Calculations on Ga3Ba2Si (space group P-6m2) with PBEsol yield an isotropic Poisson ratio (VRH) of 0.217, a longitudinal wave speed cL in a polycrystal of 4.107 km/s, a polycrystalline transverse sound velocity of 2.468 km/s and a Debye temperature from elastic constants of 271.3 K. Calculations on Hg2OTe (space group I-42d) with TM yield a formation energy of -0.1 eV/atom. With evGW@r2SCAN, we obtain for ZrIn2ZnN4 (space group I-4) (at the lattice parameters of ZnSc2ZrN4) a calculated smallest direct gap of 3.158 eV. Calculations on NaBaLaBr6 (space group P3) with r2SCAN+D3(BJ) (remark: doubtful: it includes the strain energy of another functional's geometry) yield a formation energy of -2.5 eV/atom.